Computed values

When a surface Ru atom (bonded to 6 Al and 4 Ru, and to Cl of the adsorbate; 0.1 Å above the adsorbate-free surface's top heavy atom) beside reacted HCl (split into Cl (on Al and Ru) and H (on Ru)) on clean (110)-oriented RuAl surface (1.00 nm⁻² coverage) is calculated with RPBE ΔSCF on r²SCAN+rVV10 geometries (remark: its lab check passed, but had no case like this; its calibration, in a metal, may not carry over; other products may be lower), the core-level Ru 3d5/2 binding energy (from the Fermi level, calibrated to one measured line) is 278.70 eV.